Simulation summary

M'-fergusonite HoTaO4 by GW (G₀W₀@r2SCAN) (remark: 4f levels left out) → calculated minimum direct band gap 6.74 eV, VBM quasiparticle weight Z 0.78, Z(CBM) 0.82, calculated band-gap energy (incl. SOC) 6.25 eV, calculated spin-orbit-corrected direct band-gap energy 6.66 eV